Simulation summary

- amorphous InGaZnO4 (cooled at 270 K/ps), Zn atom (bonded to 3 O; to 4 O without the defect; 3.58 Å from the defect) at an O vacancy holding one H (charge -1; as H on metal; the missing O was bonded to 2 In and 1 Zn; nearest metals In at 1.9 Å, In at 2.0 Å, In at 2.6 Å, Ga at 3.2 Å and Ga at 3.3 Å): LAK on r2SCAN geometries (remark: such values missed their lab check; a learned potential made the glass; metals trap two of the electrons, and in HSE06 such forms are almost never as stable as charge +1; includes a lasting rearrangement of the glass) ⁶⁷Zn NQCC (C_Q) 50.6 MHz